Calculations on SnGeSb4Se8 (space group Cm) (-1.5% biaxial strain in the (010) plane) with GGA-PBEsol yield a longest Sb–neighbour distance in the first coordination sphere of 3.116 angstrom and a strain along the (010) plane normal of 0.300 %.
With GGA-PBEsol, we obtain for Ga2Al4As3Sb3 (space group Cm) (+1.5% biaxial strain in the (100) plane) a longest Sb–neighbour distance in the first coordination sphere of 2.687 angstrom and a strain along the (100) plane normal of -1.511 %.
Calculations on As<sub>4</sub>Nb<sub>2</sub>P<sub>3</sub>SbTa<sub>2</sub> (space group No. 8) ((010)-plane biaxial strain: -1%) with GGA-PBEsol yield a longest Sb–neighbour distance in the first coordination sphere of 2.807 angstrom and a strain along the (010) plane normal of 0.617 %.
Calculations on SbBN2 (space group C2/m) (-1.2% biaxial strain in the (100) plane) with rVV10 yield a longest Sb–neighbour distance in the first coordination sphere of 2.101 angstrom and a strain along the (100) plane normal of 0.940 %.